Calculated properties

Y3ONS2 (C2/m) by r2SCAN shifted to the HSE06 gap → refractive index at long wavelengths 2.30, electronic permittivity 5.28, refractive index at 589 nm 2.39, birefringence at long wavelengths 0.029, birefringence at 589 nm 0.034, Abbe number 18
TlCaSbI$_6$ (P312, #149) by r2SCAN+rVV10 → field gradient Vzz (Sb) -0.171 ×10²¹ V/m², field gradient's asymmetry (Sb) 0.00, quadrupole coupling size (Sb) 2.25 MHz, highest NQR line (Sb) 0.675 MHz, field gradient Vzz (I) 37.2 ×10²¹ V/m², field gradient's asymmetry (I) 0.54